Simulation summary

| Compound | Case | Theory | Remark | Result |
|---|---|---|---|---|
| amorphous SiO2 with 4.1×10¹⁴ OH/cm² | reaction O-H* + Ru(EtCp)2 → O-Ru(EtCp)* + EtCpH (Ru(EtCp)2 = bis(ethylcyclopentadienyl)ruthenium) at a full inhibitor layer of trimethoxy(propyl)silane (bound by Si(nPr)(OMe)3 + H* → SiC5H13O2* + CH4O; 2.8 per nm²), less one molecule per cell,, 1.45 nm² cell | r2SCAN+rVV10 | not checked against measurements; one patch of a glass that a learned potential made; the slab has a lower form | E_TS − E(separated reactants) 1.54 eV; surface reaction barrier starting from the adsorbed state 2.38 eV; reaction energy from the separated reactants to the adsorbed products 0.69 eV; E(separated products) − E(separated reactants) 2.11 eV |
| bare Ru(0001) | reaction [C6H6N]* + Ru(C6H6)(chd) → [C6H6N]Ru(C6H6)* + chd (Ru(C6H6)(chd) = (benzene)(1,3-cyclohexadiene)ruthenium) at a full inhibitor layer of aniline (bound by aniline → C6H6N* + ½ H2; 1.9 per nm²), 1.57 nm² cell | optB88-vdW//r2SCAN+rVV10 | not checked against measurements; from a constrained structure, not a true saddle; the true top may be higher | E_TS − E(separated reactants) 0.47 eV; surface reaction barrier starting from the adsorbed state 1.57 eV |
| amorphous Si3N4, surface groups: 4.3 NH2/nm² + 4.3 NH/nm² | reaction [C2H2N3]* + Mo(CO)6 → [C2H2N3]Mo(CO)5* + CO at a full inhibitor layer of 1,2,4-triazole (bound by triazole + NH2* → C2H2N3* + NH3; 3.4 per nm²), 1.16 nm² cell | HSE06-D3(BJ)//r2SCAN+rVV10 | not checked against measurements; its edge-sharing tetrahedra may be unusually reactive; one patch of a glass that a learned potential made; the slab has a lower form | E_TS − E(separated reactants) 0.63 eV; surface reaction barrier starting from the adsorbed state 1.31 eV; reaction energy from the separated reactants to the adsorbed products -0.11 eV; E(separated products) − E(separated reactants) 0.08 eV |
| amorphous Al2O3 with 7.2 OH per nm² | reaction [C6H6N]* + Ru(EtCp)2 → EtCp* + [C6H6N]Ru(EtCp) (Ru(EtCp)2 = bis(ethylcyclopentadienyl)ruthenium) at a full inhibitor layer of aniline (bound by aniline + OH* → C6H6N* + H2O; 4.5 per nm²), 1.11 nm² cell | rev-vdW-DF2//r2SCAN+rVV10 | not checked against measurements; a surface atom is drawn up, over an unknown barrier; an inhibitor lifts off the surface, over an unknown barrier; from a constrained structure, not a true saddle; one patch of a glass that a learned potential made; the slab has a lower form | E_TS − E(separated reactants) 5.13 eV; surface reaction barrier starting from the adsorbed state 5.73 eV |
| amorphous HfO2 with 6.7×10¹⁴ OH/cm² | reaction [C2H5O]* + MoO2Cl2 → Cl* + [C2H5O]MoO2Cl at a full inhibitor layer of ethanol (bound by EtOH + OH* → C2H5O* + H2O; 5.9 per nm²), 1.19 nm² cell | rev-vdW-DF2//r2SCAN+rVV10 | not checked against measurements; from a constrained structure, not a true saddle; one patch of a glass that a learned potential made; the constraint may raise the top | E_TS − E(separated reactants) 0.06 eV; surface reaction barrier starting from the adsorbed state 0.52 eV |
| bare (110) face of molybdenum | reaction Mo(CO)6 → Mo(CO)5* + CO* at a full inhibitor layer of benzenethiol (bound by PhSH → C6H5* + S* + ½ H2; 2.0 per nm²), 1.54 nm² cell | r2SCAN+rVV10 | not checked against measurements | E_TS − E(separated reactants) -0.01 eV; surface reaction barrier starting from the adsorbed state 0.50 eV; transition-state destabilization by the inhibitor (positive if raised), inhibited minus uninhibited surface at their respective best sites 5.30 eV; reaction energy from the separated reactants to the adsorbed products -1.32 eV |
| bare (110) face of tungsten | reaction [C8H20NSi]* + Hf(NMe2)4 → NMe2* + [C8H20NSi]Hf(NMe2)3* (Hf(NMe2)4 = tetrakis(dimethylamido)hafnium) at a full inhibitor layer of butyl(dimethylamino)dimethylsilane (bound by SiMe2(nBu)(NMe2) → SiC8H20N* + ½ H2; 2.0 per nm²), 1.48 nm² cell | rev-vdW-DF2//r2SCAN+rVV10 | not checked against measurements; from a constrained structure, not a true saddle | E_TS − E(separated reactants) 2.36 eV; surface reaction barrier starting from the adsorbed state 3.17 eV |
| TiN(100) (clean surface) | reaction HfCl4 → HfCl3* + Cl* at a full inhibitor layer of aniline (bound by aniline → C6H6N* + ½ H2; 4.5 per nm²), less one molecule per cell,, 1.78 nm² cell | r2SCAN+rVV10 | not checked against measurements; from a constrained structure, not a true saddle; the top may be a constrained point on the way into the layer | E_TS − E(separated reactants) -0.24 eV; transition-state destabilization by the inhibitor (positive if raised), inhibited minus uninhibited surface at their respective best sites 1.81 eV |